Q: What does CCSD(T)//PBE0-D3(BJ) give for the gas-phase reaction Se(NEtMe)2 → Se(NHMe)(NEtMe) + C2H4 (remark: not checked against measurements)?
A: The ΔH‡_298K for a single step is 264.1 kJ mol⁻¹.

Q: What does optB88-vdW//ωB97M-V give for the gas-phase reaction BH3 → BH + H2 (remark: the same calculation in ωB97M-V missed its lab check on main-group barriers; the saddle lies below the separated products)?
A: The activation enthalpy ΔH‡ at 298 K, one step is 347.6 kJ mol⁻¹.

Q: What does ωB97M-V//ωB97X-D3(BJ) give for the gas-phase addition Ta((CH3)3CN)(N(CH3)2)3 + N2H4 → Ta((CH3)3CNH)(N(CH3)2)3(NH2NH) (remark: not checked against measurements)?
A: The enthalpy of activation at 298 K (singlet pathway, from separated reactants) is 49.3 kJ mol⁻¹.

Q: What does PW6B95-D3(BJ)//ωB97X-D3(BJ) give for the gas-phase protolysis Si(CH3)3(N(CH3)2) + HI → SiI(CH3)2(N(CH3)2) + CH4 (remark: the same calculation in ωB97M-V missed its lab check on activation energies)?
A: The enthalpy of activation at 298 K (singlet pathway, from separated reactants) is 100.7 kJ mol⁻¹.

Task: estimate the r2SCAN-D4//ωB97X-D3(BJ) result for the gas-phase reaction Si(CH3)3(N(CH3)2) + SiH(OSiH3)3 → SiH(CH3)3 + Si(OSiH3)3(N(CH3)2) (second reactant: a molecular model of a hydride; surface modeled: silica) (remark: not checked against measurements).
Answer: enthalpy of activation at 298 K (singlet pathway, from separated reactants) 89.3 kJ mol⁻¹

Task: estimate the r2SCAN-D4//ωB97X-D3(BJ) result for the gas-phase abstraction Ru(C6H6)(chd) + OH → Ru(cyclo[CH2CHCHCHCHCH])(C6H6) + H2O (chd: 1,3-cyclohexadiene) (remark: the same calculation in ωB97M-V missed its lab check on activation energies; part of the path wasn't followed, so the barrier may be higher).
Answer: enthalpy of the doublet transition state relative to the separated reactants at 298 K -94.3 kJ mol⁻¹

Task: estimate the ωB97M-V//ωB97X-D3(BJ) result for the gas-phase reaction HfCpCl3 + Si(NH2)(OSiH3)3 → Hf(NHSi(OSiH3)3)Cl3 + CpH (second reactant: a molecular model of an amino group on oxide; surface modeled: silicon oxynitride) (remark: not checked against measurements; another of the model's groups binds in the highest saddle, which may lie too low).
Answer: enthalpy of activation at 298 K (singlet pathway, from separated reactants) 77.4 kJ mol⁻¹

Task: estimate the ωB97M-V//ωB97X-D3(BJ) result for the gas-phase reaction MoOF4 + Si(NH2)4 → MoO(NH2)F3 + SiF(NH2)3 (second reactant: a molecular model of an amino group; surface modeled: silicon nitride) (remark: not checked against measurements).
Answer: enthalpy of activation at 298 K (singlet pathway, from separated reactants) -12.0 kJ mol⁻¹

Q: What does PBE0-D3(BJ)//ωB97X-D3(BJ) give for the gas-phase reaction RuO4 + SiH3OH → RuO3(OSiH3)(OH) (second reactant: a molecular model of a lone silanol, in its smallest model; surface modeled: silica) (remark: not checked against measurements)?
A: The enthalpy of activation at 298 K (singlet pathway, from separated reactants) is 110.4 kJ mol⁻¹.

Q: What does ωB97M-V//PBE0-D3(BJ) give for the gas-phase reaction Hf(OMe)3(OiPr) → Hf(OH)(OMe)3 + propene (remark: not checked against measurements)?
A: The ΔH‡_298K for a single step is 266.5 kJ mol⁻¹, the Δ‡G (one step, 298 K, 1 bar) is 266 kJ mol⁻¹, the Δ‡G (one step, 500 K, 1 bar) is 265 kJ mol⁻¹ and the Δ‡G (one step, 700 K, 1 bar) is 263 kJ mol⁻¹.

Q: What does ωB97M(2)//PBE0-D3(BJ) give for the gas-phase reaction SbH2(NHtBu) → SbH + tBuNH2 (remark: not checked against measurements; the products need a change of spin)?
A: The ΔH‡_298K for a single step is 175.6 kJ mol⁻¹.

Q: What does PBE0-D3(BJ) give for the gas-phase reaction SiCl3(NEtMe) → SiCl3(NHMe) + C2H4 (remark: not checked against measurements)?
A: The ΔH‡_298K for a single step is 297.0 kJ mol⁻¹ and the entropy of activation at 298 K and 1 bar (one step) is 1 J/(mol K).

Q: What does PBE0-D3(BJ) give for the gas-phase reaction AlMe2(iBu) → AlHMe2 + Me2C=CH2 (remark: the same calculation in ωB97M-V missed its lab check; the saddle lies below the separated products)?
A: The ΔH‡_298K for a single step is 97.8 kJ mol⁻¹ and the entropy of activation at 298 K and 1 bar (one step) is -29 J/(mol K).

Q: What does PW6B95-D3(BJ)//ωB97X-D3(BJ) give for the silyl-transfer reaction AlCl3 + SiH2Cl2 → Al(SiHCl2)Cl2 + HCl in the gas phase (remark: not checked against measurements)?
A: The enthalpy of activation at 298 K (singlet pathway, from separated reactants) is 157.3 kJ mol⁻¹.

Task: estimate the PBE0-D3(BJ) result for the gas-phase reaction VOCl3 + HF → VOFCl2 + HCl (remark: not checked against measurements; the barrier from the reactants' complex may be much higher).
Answer: Δ‡H (one step, 298 K, from separated reactants) 43.2 kJ mol⁻¹ and ΔS‡ (298 K, 1 bar), one step, relative to separated reactants -135 J/(mol K)

Q: What does CCSD(T)//ωB97X-D3(BJ) give for the gas-phase reaction HN(CH3)2 + cyclo[CH2SiH2CH2SiH2] → CH3N(CH3)SiH2CH2SiH2CH3 (second reactant: a molecular model of a carbosilane ring of two Si; surface modeled: a low-k organosilicate) (remark: not checked against measurements)?
A: The enthalpy of activation at 298 K (singlet pathway, from separated reactants) is 94.9 kJ mol⁻¹.